Simulation summary

[r2SCAN] Ba2SrCu3O7 (space group Pmmm), (111) surface (remark: perhaps lowered by a distortion): surface energy σ = 0.98 J m⁻²
[HSE06] Sc2Ti2O7 (space group C2/m): calculated energy band gap = 5.44 eV
[r²SCAN+rVV10] SbSe3Ti (space group #62) (remark: the magnetic order is undecided): largest site-resolved magnetic moment = 0.78 Bohr magnetons, spontaneous magnetization = 0.10 T, Fermi-level spin polarization magnitude = 100 %, magnetic energy difference ΔE = E_other − E_FM (lowest-energy other order) = 1.1 meV per magnetic atom
[PBEsol] V9Cr3Ni4 (space group P-42m): crystallographic density D_x = 7.37 g/cc, decomposition energy (negative if stable) = 55 meV per atom, Fermi-level density of states = 1.48 per eV per atom
[r²SCAN+rVV10] La4O5 (space group #164): atomic volume = 18.2 A^3/atom
[r²SCAN+rVV10] CoMgTe3 (space group #148): crystallographic density D_x = 6.37 g/cc, decomposition energy (negative if stable) = 207 meV per atom, cohesion energy = 3.18 eV per atom, Fermi-level density of states = 0.60 per eV per atom
[r²SCAN+rVV10] BCr2InS6 (space group #62): formation enthalpy = -0.82 eV per atom
[r²SCAN+U] FeNa2O6Ru (space group #14): crystallographic density D_x = 4.63 g/cc, decomposition energy (negative if stable) = 101 meV per atom, Fermi-level density of states = 0.27 per eV per atom
[r2SCAN] I5Li2Rb3 (space group #62): total magnetic moment per atom = 0.00 μB/atom
[r²SCAN+rVV10] BiNbSb2Te6 (space group #1): atomic volume = 31.9 A^3/atom
[r2SCAN] PTi2(001) surface (space group #62): surface energy σ = 2.09 J m⁻²
[r2SCAN] CoPdV (space group #107): crystallographic density D_x = 9.11 g/cc, decomposition energy (negative if stable) = 115 meV per atom, cohesion energy = 4.59 eV per atom, Fermi-level density of states = 0.59 per eV per atom
[r2SCAN] Mg3Ga2O4 (space group P-3m1): formation enthalpy = -2.32 eV per atom
[r2SCAN] MgNb2O6 (space group P3): crystallographic density D_x = 5.03 g/cc, decomposition energy (negative if stable) = 89 meV per atom, cohesion energy = 6.42 eV per atom; vs lab value: MgNb2O6 (magnocolumbite, Pbcn): density = 4.99 g/cm³
[r2SCAN] calcium phosphide (space group #167): crystallographic density D_x = 2.09 g/cc, decomposition energy (negative if stable) = 35 meV per atom, cohesion energy = 3.90 eV per atom; vs lab value: Ca3P2 (trigonal, R3m): density = 2.51 g/cm³
[PBEsol] Hf4Mo3Mn5 (space group P-6m2) (remark: the magnetic order is undecided): largest site-resolved magnetic moment = 0.77 Bohr magnetons, spontaneous magnetization = 0.00 T, Fermi-level spin polarization magnitude = 0.00 %
[HSE06] thorium nitride iodide (space group #129): calculated E_g^dir = 3.61 eV
[r2SCAN] iron orthosilicate (space group #160): largest site-resolved magnetic moment = 3.54 Bohr magnetons, spontaneous magnetization = 1.36 T, magnetic energy difference ΔE = E_other − E_FM (lowest-energy other order) = 6 meV per magnetic atom; vs lab value: Fe2SiO4 (Pnma): ordered moment = 4 μB (for Fe, 4.2 K, Fe II site)
[r2SCAN] Ba3Fe2O5P2Sc2 (space group #139): atomic volume = 17.0 A^3/atom
[r²SCAN+rVV10] Br6PoRu (space group #1): atomic volume = 32.1 A^3/atom
[r²SCAN+U] Fe3O6Ti (space group #8): crystallographic density D_x = 4.75 g/cc, decomposition energy (negative if stable) = 98 meV per atom
[r2SCAN] CoIr24Mn3 (space group #166) (remark: the magnetic order is undecided): total magnetic moment per atom = 0.00 μB/atom
[r²SCAN+rVV10] TiSbTe4 (space group P-3): atomic volume = 31.3 A^3/atom
[r2SCAN] GaOSc (space group #129): formation enthalpy = -2.22 eV per atom
[r2SCAN] Ga2IrO6 (space group P321): elastic shear modulus = 93 GPa, Young modulus = 242 GPa
[r²SCAN, under hydrostatic pressure] high quartz (silica): bulk modulus from hydrostatic compression = 145 GPa
[r²SCAN+U] molybdenum pentoxide (space group #66): crystallographic density D_x = 3.24 g/cc, decomposition energy (negative if stable) = 72 meV per atom
[r²SCAN+rVV10] AlCuP4Sn2 (space group #7): atomic volume = 21.8 A^3/atom
[r2SCAN] AlFeH6Na (space group #149): incompressibility = 52 GPa
[r2SCAN] C2Mg19N7OS2Sb(0001) surface (space group #194): IP = 5.20 eV
[HSE06] CdHgMg2Te4 (space group #160): calculated E_g^dir = 1.30 eV
[r²SCAN+rVV10] P4PtSi2 (space group #10): formation enthalpy = -0.34 eV per atom